Simulation summary

| Crystal | Symmetry | Functional | Remark | Result |
|---|---|---|---|---|
| rock-salt ScSe | Fm-3m | r2SCAN meta-GGA | metallic, and in good metals electrons carry most of the heat | electronic heat conductivity λe at 300 K by the Wiedemann–Franz–Lorenz law 11 W m⁻¹ K⁻¹; ratio of bulk to shear moduli (K/G) 1.99; compressional wave velocity 5.41 km/s; shear wave velocity 2.97 km/s; Debye sound velocity vD 3.31 km/s; ΘD 361 K; minimum lattice thermal conductivity κ_min 0.85 W m⁻¹ K⁻¹ |
| PaGaF6 | Fm-3m | r2SCAN meta-GGA | - | volume per atom 25.8 Å³ per atom |